An O atom (bonded to 3 In and 1 Ga; 3.91 Å from the defect) at an O vacancy holding one H (charge +1; as H on metal; the missing O was bonded to 4 In; nearest metals In at 2.1 Å, In at 2.2 Å, In at 2.6 Å, In at 2.6 Å and In at 3.7 Å) in amorphous In-Ga-Zn oxide (In:Ga:Zn = 3:1:1) was studied in LAK on r²SCAN geometries (remark: such values missed their lab check; a learned potential made the glass), where its ¹⁷O quadrupolar coupling constant C_Q equals 1.91 MHz.

Within DFT (r2SCAN), an O atom (bonded to 4 In; 3.85 Å from the defect) at an O vacancy (charge +2; the missing O was bonded to 3 In; nearest metals In at 2.2 Å, In at 2.4 Å, In at 2.6 Å, In at 3.0 Å and In at 3.4 Å) in In2O3 in the amorphous state (remark: such values missed their lab check; a learned potential made the glass) is found to have a ¹⁷O quadrupolar coupling constant C_Q of -3.48 MHz and a quadrupolar asymmetry parameter η_Q of 0.74.

An O atom (bonded to 1 In and 2 Ga; 3.71 Å from the defect) at interstitial H (charge -1; as H on metal; nearest metals Zn at 1.7 Å, In at 1.8 Å, In at 2.6 Å, In at 3.3 Å and Ga at 3.7 Å) in amorphous InGaZnO_x (In/Ga/Zn molar ratio 3/2/1) was studied in DFT (r2SCAN) (remark: such values missed their lab check; a learned potential made the glass; usually not the lowest form at this charge), where its ¹⁷O quadrupolar coupling constant C_Q equals 4.58 MHz and its quadrupolar asymmetry parameter η_Q equals 0.31.

An O atom (bonded to 1 In and 3 Zn at 1.96 to 2.25 Å) in amorphous ternary oxide containing indium and zinc in a mole ratio of 1 to 5 (defect-free quenched configuration #4) was studied in HSE06 on r²SCAN geometries (remark: such values missed their lab check; a learned potential made the glass), where its ¹⁷O quadrupolar coupling constant C_Q equals -1.93 MHz.

An O atom (bonded to 3 Ga; 3.41 Å from the defect) at an O vacancy (charge +2; the missing O was bonded to 4 Ga; nearest metals Ga at 2.1 Å, Ga at 2.1 Å, Ga at 2.3 Å, Ga at 2.4 Å and Ga at 3.1 Å) in Ga2O3 in the amorphous state was studied in LAK on r²SCAN geometries (remark: such values missed their lab check; a learned potential made the glass), where its ¹⁷O quadrupolar coupling constant C_Q equals 5.36 MHz.

An O atom (bonded to 1 In, 2 Ga and 1 Zn; 3.43 Å from the defect) at interstitial H (charge +1; as a hydroxyl; nearest metals Zn at 2.5 Å, Ga at 2.6 Å, In at 2.6 Å, In at 2.7 Å and In at 2.7 Å) in amorphous InGaZnO_x (In/Ga/Zn molar ratio 2/3/1) was studied in LAK on r²SCAN geometries (remark: such values missed their lab check; a learned potential made the glass), where its ¹⁷O quadrupolar coupling constant C_Q equals 2.58 MHz.

An O atom (bonded to 2 In and 1 Zn; 3.94 Å from the defect) at an O vacancy (charge +2; the missing O was bonded to 2 In and 2 Zn; nearest metals Zn at 2.2 Å, In at 2.5 Å, In at 2.6 Å, Zn at 2.7 Å and Zn at 3.1 Å) in amorphous ternary oxide containing indium and zinc in a mole ratio of 1 to 2 was studied in DFT (r2SCAN) (remark: such values missed their lab check; a learned potential made the glass), where its ¹⁷O quadrupolar coupling constant C_Q equals 3.36 MHz and its quadrupolar asymmetry parameter η_Q equals 0.14.

Within LAK on r²SCAN geometries, an O atom (bonded to 2 Ga and 1 Zn; 3.07 Å from the defect) at interstitial H (charge -1; as a hydroxyl; nearest metals Ga at 2.4 Å, Ga at 2.5 Å, Ga at 2.5 Å, Ga at 2.6 Å and Zn at 2.6 Å) in amorphous ternary oxide containing gallium and zinc in a mole ratio of 5 to 1 (remark: such values missed their lab check; a learned potential made the glass; metals trap two of the electrons; includes a lasting rearrangement of the glass) is found to have a ¹⁷O quadrupolar coupling constant C_Q of 4.66 MHz.

An O atom (bonded to 2 In and 2 Zn; 3.68 Å from the defect) at an O vacancy with one H 3.6 Å away (charge -1; as H on metal; the missing O was bonded to 2 In, 1 Ga and 1 Zn; the metals nearest to the vacant site are Zn at 1.8 Å, In at 1.8 Å, Zn at 2.5 Å, In at 2.7 Å and In at 3.5 Å) in amorphous InGaZnO_x (In/Ga/Zn molar ratio 4/1/1) was studied in LAK on r²SCAN geometries (remark: such values missed their lab check; a learned potential made the glass; it may ionize in a larger cell; metals trap two of the electrons, and in HSE06 such forms are almost never as stable as charge +1), where its ¹⁷O quadrupolar coupling constant C_Q equals 1.81 MHz.

An O atom (bonded to 1 In and 3 Zn at 1.92 to 2.14 Å) in amorphous InGaZnO_x (In/Ga/Zn molar ratio 1/3/6) (defect-free quenched configuration #7) was studied in DFT (r2SCAN) (remark: such values missed their lab check; a learned potential made the glass), where its ¹⁷O quadrupolar coupling constant C_Q equals 3.29 MHz and its quadrupolar asymmetry parameter η_Q equals 0.41.

Within DFT (r2SCAN), an O atom (bonded to 3 In and 1 Ga at 1.90 to 2.39 Å) in amorphous In-Ga oxide (In:Ga = 2:1) (defect-free, quenched sample 8) (remark: such values missed their lab check; a learned potential made the glass) is found to have a ¹⁷O quadrupolar coupling constant C_Q of -3.40 MHz and a quadrupolar asymmetry parameter η_Q of 0.50.

Within DFT (r2SCAN), an O atom (bonded to 4 In at 2.10 to 2.35 Å) in amorphous ternary oxide containing indium and zinc in a mole ratio of 2 to 1 (defect-free quenched configuration #6) (remark: such values missed their lab check; a learned potential made the glass) is found to have a ¹⁷O quadrupolar coupling constant C_Q of 3.17 MHz and a quadrupolar asymmetry parameter η_Q of 0.07.

Within HSE06 on r²SCAN geometries, an O atom (bonded to 2 In and 2 Ga at 2.00 to 2.39 Å) in amorphous ternary oxide containing indium and gallium in a mole ratio of 1 to 2 (defect-free quenched configuration #4) (remark: such values missed their lab check; a learned potential made the glass) is found to have a ¹⁷O quadrupolar coupling constant C_Q of -2.23 MHz.

Within DFT (r2SCAN), an O atom (bonded to 1 Ga and 2 Zn; 3.98 Å from the defect) at an O vacancy holding one H (charge -1; as H on metal; the missing O was bonded to 2 Ga and 1 Zn; nearest metals Ga at 1.5 Å, Ga at 1.6 Å, Zn at 2.0 Å, Ga at 3.5 Å and Zn at 3.5 Å) in amorphous In-Ga-Zn oxide (In:Ga:Zn = 1:3:2) (remark: such values missed their lab check; a learned potential made the glass; metals trap two of the electrons, and in HSE06 such forms are almost never as stable as charge +1) is found to have a ¹⁷O quadrupolar coupling constant C_Q of -3.22 MHz and a quadrupolar asymmetry parameter η_Q of 0.57.

An O atom (bonded to 2 In and 2 Zn; 3.37 Å from the defect) at an O vacancy (charge 0; the missing O was bonded to 1 In and 2 Zn; nearest metals In at 1.3 Å, Zn at 1.7 Å, Zn at 2.7 Å, Zn at 2.8 Å and Zn at 3.2 Å) in amorphous In-Ga-Zn oxide (In:Ga:Zn = 5:1:6) was studied in LAK on r²SCAN geometries (remark: such values missed their lab check; a learned potential made the glass; includes a lasting rearrangement of the glass), where its ¹⁷O quadrupolar coupling constant C_Q equals 1.19 MHz.

An O atom (bonded to 1 In and 3 Zn at 1.97 to 2.13 Å) in amorphous ternary oxide containing indium and zinc in a mole ratio of 1 to 3 (defect-free quenched configuration #6) was studied in DFT (r2SCAN) (remark: such values missed their lab check; a learned potential made the glass), where its ¹⁷O quadrupolar coupling constant C_Q equals 2.10 MHz and its quadrupolar asymmetry parameter η_Q equals 0.65.

An O atom (bonded to 2 In and 1 Zn; 3.58 Å from the defect) at an O vacancy (charge 0; the missing O was bonded to 2 In and 1 Zn; nearest metals In at 1.7 Å, In at 2.2 Å, Zn at 2.4 Å, In at 3.0 Å and In at 3.1 Å) in amorphous In-Ga-Zn oxide (In:Ga:Zn = 2:1:3) was studied in HSE06 on r²SCAN geometries (remark: such values missed their lab check; a learned potential made the glass), where its ¹⁷O quadrupolar coupling constant C_Q equals 4.66 MHz.

An O atom (bonded to 1 In and 2 Ga; 3.49 Å from the defect) at an O vacancy holding one H (charge -1; as H on metal; the missing O was bonded to 1 In and 2 Ga; nearest metals Ga at 1.6 Å, In at 1.7 Å, Ga at 2.2 Å, Ga at 3.3 Å and In at 3.4 Å) in amorphous ternary oxide containing indium and gallium in a mole ratio of 1 to 5 was studied in HSE06 on r²SCAN geometries (remark: such values missed their lab check; a learned potential made the glass; metals trap two of the electrons, and in HSE06 such forms are almost never as stable as charge +1; includes a lasting rearrangement of the glass), where its ¹⁷O quadrupolar coupling constant C_Q equals -5.19 MHz.

Within HSE06 on r²SCAN geometries, an O atom (bonded to 4 Zn at 1.91 to 2.05 Å) (the higher in coupling of 2 such) in amorphous Ga-Zn oxide (Ga:Zn = 1:5) (defect-free, quenched sample 6) (remark: such values missed their lab check; a learned potential made the glass) is found to have a ¹⁷O quadrupolar coupling constant C_Q of 3.09 MHz.

An O atom (bonded to 3 Ga and 1 Zn at 1.94 to 2.06 Å) in amorphous InGaZnO_x (In/Ga/Zn molar ratio 1/2/1) (defect-free quenched configuration #8) was studied in HSE06 on r²SCAN geometries (remark: such values missed their lab check; a learned potential made the glass), where its ¹⁷O quadrupolar coupling constant C_Q equals 3.05 MHz.

An O atom (bonded to 2 Ga and 1 Zn; 2.96 Å from the defect) at an O vacancy holding one H (charge -1; as H on metal; the missing O was bonded to 2 Ga and 1 Zn; nearest metals Zn at 1.6 Å, Ga at 1.7 Å, Ga at 1.9 Å, Ga at 3.2 Å and Ga at 3.2 Å) in amorphous InGaZnO_x (In/Ga/Zn molar ratio 1/4/1) was studied in LAK on r²SCAN geometries (remark: such values missed their lab check; a learned potential made the glass; metals trap two of the electrons, and in HSE06 such forms are almost never as stable as charge +1), where its ¹⁷O quadrupolar coupling constant C_Q equals 4.68 MHz.

An O atom (bonded to 1 In and 3 Zn; 3.83 Å from the defect) at interstitial H (charge -1; as a hydroxyl; nearest metals Zn at 2.4 Å, Zn at 2.5 Å, Zn at 2.5 Å, Ga at 2.5 Å and Zn at 2.9 Å) in amorphous InGaZnO_x (In/Ga/Zn molar ratio 1/1/2) was studied in LAK on r²SCAN geometries (remark: such values missed their lab check; a learned potential made the glass; it may ionize in a larger cell; metals trap two of the electrons, and in HSE06 such forms are almost never as stable as charge +1), where its ¹⁷O quadrupolar coupling constant C_Q equals 2.20 MHz.

Within HSE06 on r²SCAN geometries, an O atom (bonded to 1 In and 2 Ga; 3.67 Å from the defect) at an O vacancy with one H 2.6 Å away (charge -1; as H on metal; the missing O was bonded to 2 In and 1 Ga; the metals nearest to the vacant site are Ga at 1.6 Å, In at 1.9 Å, In at 2.0 Å, Ga at 3.6 Å and In at 3.7 Å) in amorphous In-Ga oxide (In:Ga = 1:1) (remark: such values missed their lab check; a learned potential made the glass; metals trap two of the electrons, and in HSE06 such forms are almost never as stable as charge +1) is found to have a ¹⁷O quadrupolar coupling constant C_Q of 5.50 MHz.

An O atom (bonded to 1 In and 3 Zn; 3.53 Å from the defect) at an O vacancy (charge +2; the missing O was bonded to 2 In and 2 Zn; nearest metals Zn at 2.1 Å, Zn at 2.2 Å, In at 2.3 Å, In at 2.8 Å and In at 3.3 Å) in amorphous ternary oxide containing indium and zinc in a mole ratio of 1 to 1 was studied in HSE06 on r²SCAN geometries (remark: such values missed their lab check; a learned potential made the glass), where its ¹⁷O quadrupolar coupling constant C_Q equals -1.27 MHz.